First-principles data

Formula & Symmetry & Functional & Result \\
\hline
Na2LaYF8 & I-4m2 & r2SCAN & field gradient Vzz (F) 2.00 ×10²¹ V/m²; field gradient's asymmetry (F) 0.48 \\
AgAlTeSe & #9 & r2SCAN+rVV10 & field gradient Vzz (Te) -20.2 ×10²¹ V/m²; field gradient's asymmetry (Te) 0.72; field gradient Vzz (Se) -10.3 ×10²¹ V/m²; field gradient's asymmetry (Se) 0.98 \\